DFT results

- cesium thallium telluride CsTlTe in #156: PET-MAD-S 1.6 (machine-learned potential) lowest Γ-point phonon frequency excluding acoustic modes (imaginary reported as negative) 56.32 cm-1
- Zn3Al in R-3m: SevenNet-0 (machine-learned potential) lowest Γ-point phonon frequency excluding acoustic modes (imaginary reported as negative) 54.82 cm-1